Cr1 Cs4 Se4 (I-42m); DFT-LDA; largest atomic spin magnetic moment 1.819 μ_B; MAE (positive for easy axis) 0.004 meV per atom; magneto-crystalline anisotropy energy (MAE) per volume (positive values favour an easy axis) 0.016 MJ/m³; local orbital moment on the most magnetic species -0.037 μ_B
S6 Ti1 W2 (P-6m2); r2SCAN meta-GGA; calculated band-gap energy 0.00 eV
ordered FeI2.5Br0.5 (Cm), in the Ir2I5Br lattice; r2SCAN+rVV10; average distance from each atom to its closest neighbor 2.670 Å; ⟨d⟩ from the Fe site to its 6 NNs 2.712 Å
Ag7 Pt1 (C2/m); SevenNet-0 (machine-learned potential); lowest zone-centre optic mode frequency (negative when imaginary) 43.95 cm⁻¹
Ca1 O4 Sc2 (Pnma), uniaxial strain ε = +4.5% along [010]; HSE06 hybrid DFT; calculated band-gap energy 5.20 eV
Ge3 S3 Se1 Sn3 Te2 (P1), P1 configuration, 38% heteroatomic pairs; r2SCAN meta-GGA; calculated band-gap energy 0.00 eV
Al1 O4 W1 (Cmmm), uniaxial strain ε = -0.75% along [010]; DFT-LDA; D(E) averaged from about 0.2 eV below to about 0.2 eV above E_F 0.216 states/eV per atom
Cr3Ir (Pm-3n), -1.5% biaxial strain in the (001) plane; mBEEF; calculated band-gap energy 0.00 eV [experiment: unstrained Cr3Ir (Pm-3n): band gap = 0 eV (a metal, no gap)]
As5 B6 Sb1 (Cm), -1% equibiaxial strain in (001); GFN1-xTB (tight binding); reciprocal of the direction-averaged inverse hole effective mass 0.203 m0; strain-induced change in total energy 2.766 meV per atom; average in-plane normal stress (+ tensile, − compressive) -3.313 GPa
tetragonal SrSnO3 (I4/mcm), at 6 GPa; mBJ; median photon energy of the optical transitions 11.17 eV
In1 N1 Sc2 Y1 (P4/mmm), +1.5% equibiaxial strain in (100); MACE-MPA-0 (machine-learned potential); strain-induced change in total energy 4.172 meV per atom; average in-plane normal stress (+ tensile, − compressive) 2.207 GPa
C6 F1 I2 N3 O6 (C2); r2SCAN+D3(BJ) (remark: doubtful: it includes the strain energy of another functional's geometry); ΔE_f -0.08 eV atom⁻¹
Be1 Cl6 Ge1 K1 Na1 (R3), +2% equibiaxial strain in (0001); GGA-PBEsol; average volume per atom 27.4 Å³/atom
Cr1 Mo1 N4 V2 (P-3m1), P-3m1 configuration, 18% heteroatomic pairs; AM05 (remark: doubtful: it includes the strain energy of another functional's geometry); E − E(P3m1 order, 9% unlike pairs) -34.47 meV per atom
Cl4 H2 Si2 (P2_1/c); r2SCAN+D3(BJ) (remark: doubtful); reciprocal of the direction-averaged inverse hole effective mass 5.845 m0
Fe3Co4 (R3); PBEsol+DMFT; calculated band-gap energy 0.00 eV